{"compound": "C16H17ClN4OS", "space_group": "P-1, #2", "method": "r2SCAN+rVV10", "abs(C_Q) for S [MHz]": 39.2, "frequency of the uppermost S NQR line [MHz]": 21.6, "principal EFG component V_zz at the Cl site [×10²¹ V/m²]": 34.7, "chlorine electric field gradient (EFG) asymmetry parameter": 0.14, "abs(C_Q) for Cl [MHz]": 68.6, "frequency of the uppermost Cl NQR line [MHz]": 34.4}
{"compound": "CoRuSi", "space_group": "P4/nmm", "method": "r2SCAN", "abs(C_Q) for Ru [MHz]": 106, "frequency of the uppermost Ru NQR line [MHz]": 31.8, "principal EFG component V_zz at the Si site [×10²¹ V/m²]": -1.68, "silicon electric field gradient (EFG) asymmetry parameter": 0.00}
{"compound": "BaPdSb", "space_group": "P-6m2, #187", "method": "r2SCAN+rVV10", "abs(C_Q) for Pd [MHz]": 92.7, "frequency of the uppermost Pd NQR line [MHz]": 27.8, "principal EFG component V_zz at the Sb site [×10²¹ V/m²]": -15.2, "antimony electric field gradient (EFG) asymmetry parameter": 0.00, "abs(C_Q) for Sb [MHz]": 199, "frequency of the uppermost Sb NQR line [MHz]": 59.8}
{"compound": "SrMg2Si2", "space_group": "I4/mmm, #139", "method": "r2SCAN", "abs(C_Q) for Mg [MHz]": 1.70, "frequency of the uppermost Mg NQR line [MHz]": 0.509, "principal EFG component V_zz at the Si site [×10²¹ V/m²]": 3.21, "silicon electric field gradient (EFG) asymmetry parameter": 0.00}
{"compound": "ZrVRu", "space_group": "Imma", "method": "r2SCAN", "abs(C_Q) for V [MHz]": 2.13, "frequency of the uppermost V NQR line [MHz]": 0.448, "principal EFG component V_zz at the Ru site [×10²¹ V/m²]": -9.14, "ruthenium electric field gradient (EFG) asymmetry parameter": 0.02, "abs(C_Q) for Ru [MHz]": 102, "frequency of the uppermost Ru NQR line [MHz]": 30.5}
{"compound": "BaAu2SbSe4", "space_group": "I222, #23", "method": "r2SCAN+rVV10", "abs(C_Q) for Sb [MHz]": 25.4, "frequency of the uppermost Sb NQR line [MHz]": 7.15, "principal EFG component V_zz at the Se site [×10²¹ V/m²]": -27.9, "selenium electric field gradient (EFG) asymmetry parameter": 0.73}
{"compound": "NbCo3", "space_group": "P63/mmc", "method": "r2SCAN", "abs(C_Q) for Co [MHz]": 42.9, "frequency of the uppermost Co NQR line [MHz]": 9.04}
{"compound": "Y3Ir2PdIn2Sn", "space_group": "Amm2, #38", "method": "r2SCAN", "abs(C_Q) for In [MHz]": 68.3, "frequency of the uppermost In NQR line [MHz]": 10.5, "principal EFG component V_zz at the Sn site [×10²¹ V/m²]": -7.78, "tin electric field gradient (EFG) asymmetry parameter": 0.54}